formula; symmetry; functional; remark; result; observed
hexagonal LiGaGe; P6₃mc; DFT-r2SCAN; -; "density 4.85 g/cm3; E_hull (compound itself excluded from the hull) 9 meV atom⁻¹; crystal binding energy relative to isolated atoms 3.08 eV per atom; total density of states (TDOS) at EF 0.01 per eV per atom"; density = 4.84 g/cm³ (hexagonal, from lattice constants)
tetragonal NaInS₂; I4̄2d; DFT-r2SCAN; -; "ground-state exciton binding energy including lattice screening 0.0946 eV; ground-state exciton radius with lattice screening 11.3 Å; phonon energy at which the cumulative ionic screening reaches 90% of its total 45 meV; relative decrease in lowest-exciton binding energy from ionic screening 43 %; direct-exciton binding energy Eb divided by the energy ħω of the highest polar modes 2.12"; -
trigonal Si₂PF₁₁; P3m1; the Bethe-Salpeter equation for an X-ray absorption spectrum (on r2SCAN's bands); -; σ_abs at the first P K-edge XAS peak (BSE) 1.249 Mb; -
cubic Li₂ZnAl; F4̄3m; phonons alone in r2SCAN, at 300 K; -; electron λ_mfp (300 K, r2SCAN) 18.1 nm; -
SmCrO3; Pnma; DFT-r2SCAN; 4f moments left out; net spin moment 0.00 μB per atom; -
monoclinic silver sulfocyanide; -; DFT-r2SCAN; -; "density 3.85 g/cm3; E_hull (compound itself excluded from the hull) 268 meV atom⁻¹; crystal binding energy relative to isolated atoms 4.34 eV per atom"; density = 3.746 g/cm³
TaNbC2; R-3m; r2SCAN with the coupling to phonons; -; r2SCAN Sommerfeld coefficient 5.76 mJ/(mol K²); -
monoclinic LiNbTeO₅; P2₁; DFT-r2SCAN; -; E_form -2.14 eV per atom; -
rhombohedral Ti₃InH; R3̄m; DFT-r2SCAN; -; E_form -0.31 eV per atom; -
cubic Sc₃InO; Pm3̄m; DFT-r2SCAN; -; E_form -1.61 eV per atom; -
tetragonal Zr₄Ru₃Os; I4/mmm; DFT-r2SCAN; -; volume per atom 17.4 Å3/atom; -
monoclinic NaTl₃Th₂Te₆; C2/m; r2SCAN+rVV10; -; "density 7.16 g/cm3; E_hull (compound itself excluded from the hull) 3 meV atom⁻¹; crystal binding energy relative to isolated atoms 4.02 eV per atom"; -